First-principles data

Calculations on the Ge–O complex (Ge$_{Si}$–O$_{i}$) in quartz (SiO$_2$) [P3$_2$21] (charge +2, spin 1, about C1 symmetry, nucleus: Si with 4 O at 1.55 to 1.93 Å, 2.77 Å from the atom with the most spin) with DD-PBE0 on HSE06 geometries yield a net spin on the atom (in its Voronoi cell) of 0.018 electrons.
With r²SCAN+rVV10, we obtain for Ga,Nb-codoped polar orthorhombic ZrO$_2$ (Pca2₁) with 3.12% Ga and 3.12% Nb on the cation sites (no applied stress, one quasirandom Zr$_{30}$GaNbO$_{64}$ supercell, single-domain homogeneous reversal by way of the T phase (P4_2/nmc)) (remark: not checked against measurements) a switching barrier of 27.3 meV per formula unit, an energy of the reversed state relative to the start, with the dopants left in place of 0.0 meV per formula unit and a spontaneous polarization (half the charge switched along c) of 51.2 μC/cm².
With HSE06 on r²SCAN geometries, we obtain for an O atom (bonded to 3 In and 1 Zn; 3.30 Å from the defect) at an O vacancy (charge 0; the missing O was bonded to 1 In and 2 Zn; nearest metals In at 1.2 Å, Zn at 2.3 Å, Zn at 2.4 Å, In at 3.0 Å and Zn at 3.1 Å) in amorphous multicomponent oxide with In, Ga and Zn cations in a mole ratio of 2:1:3 (remark: such values missed their lab check; a learned potential made the glass; includes a lasting rearrangement of the glass) a quadrupole coupling C_Q of ¹⁷O of 5.53 MHz.
With HSE06 hybrid DFT, we obtain for Mg$_3$Pd [P6$_3$cm] (geometry optimized at the r²SCAN level) a product ρλ of resistivity and mean free path (constant mean free path, along a) of 12.8 ×10⁻¹⁶ Ω m², a product ρλ of resistivity and mean free path (constant mean free path, along c) of 11.2 ×10⁻¹⁶ Ω m² and a product ρλ of resistivity and mean free path (constant mean free path, from the conductivity's mean over directions) of 12.2 ×10⁻¹⁶ Ω m².
With r²SCAN+rVV10, we obtain for Ca-substituted polar orthorhombic Hf$_{0.5}$Zr$_{0.5}$O$_2$ with Ca on 3.12% of cation sites and 1.56% of the O sites vacant to compensate it (stress-free boundary conditions, one quasirandom Zr$_{16}$Hf$_{15}$CaO$_{63}$ simulation cell, whole-cell polarization switching that swaps polar and spacer layers) (remark: this method missed its lab check; another path to the same state is lower; real films switch at far lower fields) an intrinsic coercive field from the path's steepest slope (forward) of 17.1 MV/cm and an intrinsic coercive field from the path's steepest slope (backward) of 12.3 MV/cm.
With LAK on r²SCAN geometries, we obtain for an In atom (bonded to 6 O; 3.03 Å from the defect) at interstitial H (charge -1; as a hydroxyl; nearest metals Ga at 2.6 Å, Zn at 2.6 Å, Zn at 2.7 Å, In at 3.0 Å and Ga at 3.2 Å) in glassy InGaZnO$_4$ (remark: such values missed their lab check, which had only other elements; a learned potential made the glass; it may ionize in a larger cell; metals trap two of the electrons, and in HSE06 such forms are almost never as stable as charge +1; includes a lasting rearrangement of the glass; the sign means little, as η is near 1) a quadrupole coupling C_Q of ¹¹⁵In of -180 MHz.
With RPBE//rev-vdW-DF2, we obtain for the reaction Ir(EtCp)(chd)* → Ir(cyclo[CH2CHCHCHCHCH])(EtCp)* + H* on Ir(111) precovered with 7.4 O per nm² (1.61 nm² cell, chd: 1,3-cyclohexadiene) (remark: any barrier to entering the layer is left out) an energy of the transition state relative to the gas-phase reactant of 0.86 eV.
With PBE0-D3(BJ)//ωB97X-D3(BJ), we obtain for the gas-phase dissociative ionization e⁻ + GeMe2F2 → GeMeF2⁺ + CH3 + 2 e⁻ (remark: not checked against measurements) a thermochemical threshold energy at 0 K of 11.69 eV.
With rev-vdW-DF2//r²SCAN+rVV10, we obtain for the reaction BCl3(g) + H* → BCl2* + HCl(g) (exchange with a surface group; the two bonds swap partners) at a surface Si atom on H/Si(001)-(2×1) (surface cell area 2.36 nm²) (remark: not checked against measurements) an activation barrier (from the adsorbed state) of 1.38 eV, a transition-state energy (relative to the separated reactants) of 1.12 eV, a reverse barrier (from the adsorbed products) of 0.75 eV and an overall barrier (largest rise from any state to a later one, desorption included) of 1.38 eV.
With HSE06 (partly with r²SCAN force constants) + T-matrix and Boltzmann transport, we obtain for an In-for-Si substitution (In$_{Si}$) in zinc blende GeSi (ordered host, 1×10²⁰ defects per cm³ in charge state -1, excluding free-carrier scattering) (remark: the same calculation in r2SCAN missed its lab check on dopants that give free carriers; the real, disordered material conducts heat much less well) a mean phonon-defect scattering rate from the force-constant change alone (0.5 THz) of 0.0047 ns⁻¹, a mean phonon-defect scattering rate from the force-constant change alone (1 THz) of 0.078 ns⁻¹, a mean phonon-defect scattering rate from the force-constant change alone (1.5 THz) of 0.49 ns⁻¹, a mean phonon-defect scattering rate from the force-constant change alone (2 THz) of 2.9 ns⁻¹, a mean phonon-defect scattering rate from the force-constant change alone (3 THz) of 75 ns⁻¹ and a mean phonon-defect scattering rate from the force-constant change alone (4 THz) of 36 ns⁻¹.
Calculations on the gas-phase silylation reaction SnCl$_4$ + SiHCl$_3$ → Sn(SiCl$_3$)Cl$_3$ + HCl with ωB97X-D3(BJ) yield a Sn-Si distance (new bond in the first product) of 2.52 Å, a Sn-Si Mayer bond order (new bond in the first product) of 0.84, a Hirshfeld charge on the Sn in the first product of 0.42 e, a H-Cl distance (new bond in the second product) of 1.28 Å and a H-Cl Mayer bond order (new bond in the second product) of 0.99.
Calculations on WSe$_2$ (4 ML, layer sequence AbA BcB CbC BaB) (atomic planes listed from the bottom, A/B/C for anions and a/b/c for cations) with HSE06 on r²SCAN+rVV10 geometries (remark: not checked against measurements) yield a calculated band gap of 1.67 eV.
Calculations on the rupture of the Si–N linkage of Si(NH$_2$)F$_2$–NHSiH$_3$ (a molecular model of silicon nitride) by HF and H$_3$O⁺ acting together in water (associative route in 1 M pre-associated etchant with 3 extra explicit solvent waters) with ωB97M-V/C-PCM//B3LYP-D4 (remark: this method missed its lab check; probably overstates the barrier, as another protonated group would leave first; ωB97M-V's Si-N barriers are far below those from measured etch rates) yield a Gibbs energy barrier at 25 °C (largest rise from the reactants or any minimum reached first, even off the path) of 62.5 kJ/mol and a log10 of the Eyring rate per bond in s⁻¹ (25 °C, 1 mol/L of preassociated etchant) of 1.8.
With RPBE//r²SCAN+rVV10, we obtain for the reaction Ga* + F* + HCOOH(g) → Ga(HCOO)* + HF(g) at a top Ga atom (originally bonded to 3 F and 2 O) on β-Ga$_2$O$_3$(010) slab with a fluorinated surface holding 11.6 F per nm² (surface unit cell of 1.37 nm²) (remark: not checked against measurements; the surface is metastable, as it has a lower form) a reaction energy of the ligand's uptake of -0.48 eV.
With r²SCAN+rVV10, we obtain for a freestanding Hf$_{0.5}$Zr$_{0.5}$O$_2$ membrane with (110) faces and 8 cation layers, derived from the monoclinic P21/c polymorph (alternately stacked Hf and Zr planes, 2 F replacing one O at a coverage of 3 substitution(s) per 38 Å² cell on each face) (remark: not checked against measurements) a mean cation Bader charge in cation layer 1 (counted from the face with the higher vacuum level) of 2.72 e, a mean cation Bader charge in cation layer 2 (counted from the face with the higher vacuum level) of 2.72 e, a mean cation Bader charge in cation layer 3 (counted from the face with the higher vacuum level) of 2.66 e, a mean cation Bader charge in cation layer 4 (counted from the face with the higher vacuum level) of 2.66 e, a mean cation Bader charge in cation layer 5 (counted from the face with the higher vacuum level) of 2.66 e and a mean cation Bader charge in cation layer 6 (counted from the face with the higher vacuum level) of 2.66 e.
With DLPNO-CCSD(T)/CBS//B3LYP-D4 plus ωB97M-V/SMD solvation, we obtain for Si-C bond breaking by F⁻ in the water-solvated Si(OSiH$_3$)$_3$-CH$_3$ cluster model of a low-dielectric-constant organosilicate (associative pathway, 3 additional explicit waters, etchant concentration 1 mol/L) (remark: this method missed its lab check; the change with temperature is unreliable; B3LYP-D4 and ωB97M-V disagree, so the saddle may be misplaced) a log10 of the Eyring rate per bond in s⁻¹ (80 °C, 1 mol/L of etchant) of -19.1.